Within hybrid DFT (HSE06), Ti3Co4Pt (R-3m) is found to have a bulk modulus of 223 GPa. Nb3Se (Pm-3n, no. 223) was studied in DFT-PBEsol, where its bulk modulus equals 180 GPa. Within PET-OMAD-S (machine-learned potential), Ga2Ir3Sr (P6/mmm, no. 191) is found to have a bulk modulus of 164 GPa. Within SevenNet-l3i5 (machine-learned potential), CaAgAs (P-6m2) is found to have a bulk modulus of 48 GPa.